La<sub>2</sub>MgN (Imma, #74) by r²SCAN+rVV10 -> ρλ product along the least favorable axis 29.6 ×10⁻¹⁶ Ω m², spin polarisation of the current 0.0 %
RhPd<sub>5</sub>Pt<sub>4</sub> (C2/m, #12) by r2SCAN -> ρλ product along the least favorable axis 8.32 ×10⁻¹⁶ Ω m², spin polarisation of the current 5 %